Computed values

1. c-BN, carbon incorporated on the nitrogen sublattice next to interstitial hydrogen (C_N–H_i), most favourable atomic arrangement for each defect charge: r²SCAN (remark: not checked against measurements) lowest principal elastic dipole moment at charge 0 (positive sign: defect expands the lattice) 7.3 eV, P_2 (q = 0), elastic dipole tensor eigenvalue with P_1 ≤ P_2 ≤ P_3 (positive for expansion) 8.5 eV, largest eigenvalue of the defect force-dipole tensor at charge 0 (positive when the defect expands the lattice) 12.7 eV
2. am-InGaZnO4, O atom (bonded to 2 In and 1 Zn; 3.61 Å from the defect) at an O vacancy holding one H (charge -1; as H on metal; the missing O was bonded to 3 In and 1 Ga; nearest metals In at 2.1 Å, In at 2.3 Å, Ga at 2.4 Å, In at 2.6 Å and Ga at 3.7 Å): r²SCAN (remark: such values missed their lab check; a learned potential made the glass; metals trap two of the electrons, and in HSE06 such forms are almost never as stable as charge +1) ¹⁷O C_Q 3.88 MHz, quadrupole asymmetry parameter η 0.70
3. Ta (Im-3m, #229), migration of a substitutional Sn impurity atom into a neighboring V_Ta, d = 2.86 Å, Δ(x, y, z) = (0.5, 0.5, 0.5) in fractional coordinates: r²SCAN + a wind-force scattering model (remark: this method missed its lab check; its sign is often wrong in transition metals) electron-wind coefficient K = Z*_wind ρ for current along the jump (negative for a push along the electron flow) 98 μΩ cm
4. 5-layer stack of WS2 in AbA CaC AbA BaB AcA stacking, stacking sequence read from the bottom up, capital letters denote anions: HSE06 on r²SCAN+rVV10 geometries (remark: not checked against measurements) VBM at Γ relative to the vacuum level above -5.584 eV, layer 1 contribution to the VBM (layers counted from the bottom) 4 %, layer 2 contribution to the VBM (layers counted from the bottom) 20 %, layer 3 contribution to the VBM (layers counted from the bottom) 36 %, layer 4 contribution to the VBM (layers counted from the bottom) 31 %, layer 5 contribution to the VBM (layers counted from the bottom) 9 %
5. the gas-phase ion-pair formation e⁻ + Ir(CO)(PMe3) → Ir(PMe3)⁻ + CO⁺ + e⁻: PBE0-D3(BJ)//ωB97X-D3(BJ) (remark: not checked against measurements; includes a large, rough spin-orbit shift; a ground state's spin is unsure) 0 K thermochemical threshold energy 16.42 eV
6. clean ruthenium (0001) surface, reaction C4H9S* + NH3 → BuSH + NH2* at a full inhibitor layer of butanethiol (bound by BuSH → C4H9S* + ½ H2; 5.7 per nm²), at a gas pressure of 10 Pa, in a 1.57 nm² simulation cell: transition-state theory on rev-vdW-DF2//r²SCAN+rVV10 (remark: r2SCAN+rVV10 missed its lab check on layers' densities and losses) Arrhenius activation energy of the gaseous product's desorption step, 250 °C 0.64 eV, log10 of the desorption rate constant of the gaseous product in s⁻¹ at 250 °C 12.9
7. NbAl3 (I4/mmm), (101) surface, outer planes as cut: Al/Nb/Al/Al at depths of 0.0/0.9/1.8/2.6 Å, axes: 3.8 × 3.8 × 8.6 Å: optB88-vdW//rev-vdW-DF2 (remark: not checked against measurements) E_surf (at mid-range chemical potentials) 2.4 J m-2
8. baddeleyite-type HfO2, manganese incorporated on the hafnium sublattice (MnHf), charge -2, spin 5/2, about C1 symmetry, nucleus: O with 3 Hf at 2.08 to 2.20 Å and 1 Mn at 2.34 Å, 2.34 Å from the atom with the most spin: PBEsol on HSE06 geometries a_iso(¹⁷O) -6.11 MHz, axial component of the ¹⁷O hyperfine tensor, (A∥ − A_iso)/2 -1.23 MHz, eQV_zz/h at the ¹⁷O nucleus 0.41 MHz, local spin population from Voronoi analysis 0.047 electrons
9. dissociative electron attachment to gas-phase Ta(CF3)Cl4 forming CF3⁻ and TaCl4: PBE0-D3(BJ)//ωB97X-D3(BJ) (remark: not checked against measurements) 0 K thermochemical threshold energy 0.51 eV
10. dissociation AlH2(Me-amd)* → AlH2* + Me-amd* on the Al/Ir-terminated IrAl(110) surface, Me-amd: N,N'-dimethylacetamidinate: optB88-vdW//rev-vdW-DF2 (remark: the same calculation in rev-vdW-DF2 missed its lab check; the barrier may be far too high, as the path may not begin at the reactant's lowest pose; DFT didn't follow the whole path) E_TS relative to the gas-phase reactant -2.04 eV
11. dissociative attachment process e + AsOF → F⁻ + AsO in the gas phase: r²SCAN-D4//ωB97X-D3(BJ) (remark: not checked against measurements) 0 K thermochemical threshold energy 1.57 eV
12. CH3Cl adsorbed on Si-terminated HfSi(210) (axes b < c < a): rev-vdW-DF2 (remark: this method missed its lab check) ΔE_ads (negative for stable adsorption) -0.79 eV, ΔE_f (vs. CH4(g), HCl(g), H2(g)) 0.05 eV
13. splitting of a free BiI2 molecule into neutral BiI and I fragments: PBE0-D3(BJ)//ωB97X-D3(BJ) (remark: not checked against measurements) dissociation energy at 0 K 1.80 eV
14. hafnium nitride HfN (Fm-3m, #225), ruthenium diffusing by the vacancy mechanism, on the Hf sublattice, in a pair with one Hf vacancy: optB86b-vdW on r²SCAN geometries (remark: not checked against measurements; a lower path may be missing; activation energies built on it missed their lab check) 3D migration barrier 2.71 eV, highest saddle-point energy for solute jumps, relative to the most stable solute–vacancy pair 2.71 eV
15. clean β-Si3N4(0001) slab, N atom (in C9H24HfN3; bonded to 2 C and Hf) of the adsorbed product of the step Hf(NEtMe)4 → Hf(NEtMe)3* + NEtMe*, adsorbed at an areal density of 0.67/nm²: r²SCAN ΔSCF on r²SCAN+rVV10 geometries (remark: its lab check passed, but had no case like this; the surface is metastable, as it has a lower form; the product may have lower forms) N 1s XPS binding energy referred to the vacuum level of the surface before adsorption and calibrated to a single measured peak 404.52 eV, ΔBE(N 1s) vs. the substrate peak 1.89 eV, initial-state component of the N 1s binding energy shift with respect to the substrate line 1.81 eV, final-state component of the N 1s CLS (referenced to the substrate line) 0.08 eV
16. transition state of the gas-phase reaction RuO4 + SiF(OSiH3)3 → RuO3(OSi(OSiH3)3)F, singlet path; second reactant: a molecular model of a fluoride; surface modeled: silica: ωB97X-D3(BJ) magnitude of the imaginary wavenumber 96 1/cm, total Hirshfeld charge of the reactant 1 fragment 0.21 e
17. t-phase Hf0.5Zr0.5O2 (space group P42/nmc) with 3.12 cation% Al and 3.12 cation% Ta, fully relaxed Hf15Zr15AlTaO64 supercell, one special quasi-random structure: LDA (remark: the same calculation in r2SCAN+rVV10 missed its lab check) total energy difference with respect to the polar Pca2_1 polymorph 26.4 meV per formula unit
18. clean Si(100)-p(2×2) buckled-dimer surface after addition of 5.1 Cl atoms per nm², recoil ejection of SiCl from the surface, T = 0 K, supercell area 1.18 nm², one trajectory following a 9.406 eV outward normal recoil of the whole SiCl species, with its Si atom 1.94 Å deeper than the topmost atom and 3 Si–Si bonds to the surface: r²SCAN molecular dynamics net spin moment inside the atomic spheres of the SiCl at 117.52 fs 0.17 μB, net spin moment inside the atomic spheres of the SiCl at 151.04 fs 0.26 μB
19. m-ZrO2, copper incorporated on the zirconium sublattice (CuZr), charge +2, spin 3/2, about C1 symmetry, nucleus: Cu with 4 O at 1.80 to 1.84 Å, part of the defect, 1.84 Å from the atom with the most spin: HSE (remark: a lower, rearranged state exists; the ground state is unsure) local spin population from Voronoi analysis 0.005 electrons, s-projected spin magnetization within the atom's PAW sphere -0.004 electrons, net p-electron spin within the atom's projector augmented-wave sphere -0.004 electrons, atomic d spin population ρ_d (PAW sphere) 0.015 electrons
20. gas-phase reaction SnMe3(NHEt) → SnMe3 + NHEt: CCSD(T)//PBE0-D3(BJ) (remark: not checked against measurements) DH_298 (bond dissociation enthalpy) 298.0 kJ mol⁻¹
21. step H2* + Br* → HBr* + H* on the (111) facet of Mo: r²SCAN+rVV10//rev-vdW-DF2 (remark: not checked against measurements) ΔE of reaction with adsorbates at infinite separation 1.73 eV
22. amorphous In-Ga-O with In:Ga = 1:1, H atom (of a hydroxyl; nearest O at 0.982 and 1.79 Å; its O has In at 2.13 Å (which has 6 O), In at 2.13 Å (5 O)) at interstitial H (charge +1; as a hydroxyl; nearest metals Ga at 2.4 Å, In at 2.7 Å, In at 2.8 Å, Ga at 3.1 Å and Ga at 3.3 Å): r²SCAN (remark: such values missed their lab check, which had only other elements; a learned potential made the glass) C_Q(²H) 0.238 MHz, quadrupole asymmetry parameter η 0.07
23. gaseous CoHF2⁺, quartet, rearranged, cation of: difluorohydridocobalt: ωB97X-D3(BJ) vibrational zero-point energy 0.345 eV
24. alpha-Al2O3 (R-3c), C on Al's site, charge -1, C3 symmetry, local vibrational mode: the only one found about its light atoms: PBEsol at r²SCAN's lattice (remark: its lab check passed, but had no case like this; further local modes may be missing) wave number within the harmonic approximation 942 1/cm
25. F dopant at the O site of amorphous Ga-Zn-O with cation ratio Ga:Zn = 2:1, site: O, original coordination: 3 Ga (1.89, 1.93, 1.96 Å), Fermi level: CBM, reference states: ½F2 and ½O2: DD-PBE0 (remark: a learned potential made the glass; not checked against measurements; one site in one model; includes a lasting rearrangement of the glass) defect formation energy, q = -1 -1.07 eV
26. wurtzite GaN (P63mc), As on N's site next to P on N's site, charge +2, atom: Ga with 2 N at 1.85 Å, 1 P at 2.26 Å, 1 As at 2.33 Å and 1 Ga at 2.70 Å, 2.3 Å from the defect: r²SCAN ΔSCF (remark: such values missed their lab check, which had only other elements) binding-energy shift of the Ga 2p photoemission peak from its position in the defect-free material 1.29 eV, initial-state contribution to the Ga 2p core-level shift relative to the perfect crystal 1.88 eV, core-hole screening component of the gallium 2p XPS chemical shift vs. the defect-free crystal -0.59 eV
27. surface reaction MoO2Cl2_ad → MoOCl2_ad + O_ad on Si-terminated MoSi2(112) (tetragonal phase) in the presence of 7.3 coadsorbed H per nm², surface cell area 1.24 nm²: RPBE//rev-vdW-DF2 (remark: the surface itself rearranges; the layer rearranges into a higher form than its reference, and a lower one may exist) E_TS relative to the gas-phase reactant -0.32 eV
28. YH2⁻ formation by electron attachment to gas-phase YH3 with loss of a neutral hydrogen atom: r²SCAN-D4//ωB97X-D3(BJ) (remark: not checked against measurements) 0 K thermochemical threshold energy 2.06 eV
29. SiC (P63mc), C on Si's site at the single Shockley stacking fault (4,2) on (0001), 6H polytype, Zhdanov numbers counted towards the Si face, charge 0: r²SCAN Bader charge on C at the site closest to the fault plane 0.08 e, shortest interatomic distance from C at the site adjacent to the fault plane (closest site) 1.68 Å, Bader charge of C far from the fault 0.09 e, shortest bond length of C in the bulk-like region away from the fault 1.676 Å, relaxation volume at a bulk-like site far from the fault plane -9.7 Å^3
30. gas-phase ligand-exchange TS for GeH4 + SiH2Cl2 → GeH3Cl + SiH3Cl, on the singlet potential energy surface: ωB97X-D3(BJ) forming Si–H bond length 1.56 Å, forming-bond Si-H Mayer BO 0.56
31. C2H4(ads) → 2 CH2(ads) on Cu(111): r²SCAN+rVV10//rev-vdW-DF2 (remark: not checked against measurements) ΔE of reaction with adsorbates at infinite separation 1.48 eV
32. gas-phase reaction Ge(C5Me5)2 → Ge(C5Me5) + C5Me5: a collision-limit estimate on r²SCAN-D4//PBE0-D3(BJ) (remark: not checked against measurements) upper limit of log10 k∞ (k∞ in s⁻¹) at 200 °C -2.8, upper limit of log10 k∞ (k∞ in s⁻¹) at 300 °C 1.6, upper limit of log10 k∞ (k∞ in s⁻¹) at 400 °C 4.6